Calculated properties

Compound & Space group & System & Theory & Result \\
\hline
CaBe$_2$Se$_3$ & Cc & - & HSE06 & heat of formation -1.16 eV atom⁻¹ \\
Ba$_3$O$_2$Cl(10$\bar{1}$) & C2/m & - & r2SCAN & WF 2.31 eV \\
BaCaPd & P2$_1$/c & - & r2SCAN, from the optical spectrum & ħω_p (Drude) 2.04 eV \\
Pt2ZnGa & Fm-3m & (221) surface & r2SCAN+rVV10 & specific surface energy 1.43 J m-2 \\